{"compound": "cyclo-CH2CH2CH2CH2CH2 adsorbed on the Hf/N-terminated HfN(100) surface", "method": "detailed balance with unit sticking on rev-vdW-DF2", "remark": "this method missed its lab check on binding energies; the program warned about an electronic state", "log10(kd/s⁻¹) for desorption at 200 °C": 11.1, "log10(kd/s⁻¹) for desorption at 300 °C": 11.8, "log10(kd/s⁻¹) for desorption at 400 °C": 12.4}